| Compound | System | Method | Remark | Result |
|---|---|---|---|---|
| O interstitial near the amorphous HfO₂/amorphous Al₂O₃ interface | distance to interface 2 = 4.4 Å, in a-HfO₂, local coordination 1 Hf + 2 O at q = +2, 3 Hf at q = -2 | HISS | one site in one model; the same calculation in HSE06 missed its lab check | Fermi level above the amorphous HfO₂ VBM at which charge states +1 and 0 have equal formation energy 1.15 eV |
| interstitial O near the interface of amorphous HfO2 on amorphous SiO2 | 1.0 Å into the amorphous HfO2 from interface 2, bonded to 2 Hf + 1 O at charge +2, bonded to 2 Hf + 1 Si at charge -2 | r2SCAN | one site in one model; the glass itself may hold the carrier; the defect moves or rebonds away from this site; the same calculation in HSE06 missed its lab check | Fermi level above the amorphous HfO₂ VBM at which charge states +2 and 0 have equal formation energy 0.26 eV |
| interstitial H near the HfO₂/In-terminated InAs(001) interface | 6.2 Å into the InAs from interface 1, the upper cation-terminated (001) face of InAs against HfO2, bonded to 1 As at charge +1, bonded to 1 In at charge -1 | HSE06 | one site in one model; one charge is only metastable; its depth differs with its charge; this method missed its lab check | Fermi level above the amorphous HfO₂ VBM at which charge states 0 and -1 have equal formation energy 3.11 eV; trap level (0/-1) below EC of a-HfO₂ 2.45 eV |
| interstitial H near the interface of amorphous La2O3 on amorphous HfO2 | 5.3 Å into the amorphous La2O3 from interface 2, bonded to 1 La + 1 O at charge +1, bonded to 3 La at charge -1 | HSE06 | one site in one model; a metastable level; includes a wider rearrangement of the stack; the H stays a proton, with its electrons on the stack's own atoms; this method missed its lab check | Fermi level above the amorphous HfO₂ VBM at which charge states 0 and -1 have equal formation energy 2.64 eV; trap level (0/-1) below EC of a-HfO₂ 2.92 eV |
| C interstitial near the amorphous HfO₂/amorphous InGaZn₄O₇ interface | 0.4 Å deep in a-HfO₂ from interface 2, 3 O bonded in charge state +4, 2 O + 1 Zn bonded in charge state +2 | HSE06 | one site in one model; one charge is only metastable; not converged with the cell's size; its depth differs with its charge; this method missed its lab check | Fermi level above the amorphous HfO₂ VBM at which charge states +4 and +2 have equal formation energy 3.15 eV; trap level (+4/+2) below EC of a-HfO₂ 2.40 eV |
| interstitial H near the interface of amorphous HfO2 on monolayer WS2 | 0.4 Å into the monolayer WS2 from interface 2, bonded to 1 O at charge +1, bonded to 1 Hf at charge -1 | HSE06+D3(BJ) | one site in one model; one charge is only metastable; this method missed its lab check | Fermi level above the amorphous HfO₂ VBM at which charge states +1 and -1 have equal formation energy 4.07 eV; trap level (+1/-1) below EC of a-HfO₂ 1.49 eV |